When the point defect v_In× in wurtzite InN in No. 186 (36-atom cell, In-rich) is calculated with PET-OMat-S (machine-learned potential), the ΔE_f is 6.01 eV.
When the point defect Hᵢ× in CsAcSSe in No. 160 (28-atom cell, from the pure elements) is calculated with GGA-PBEsol, the ΔE_f is 1.62 eV.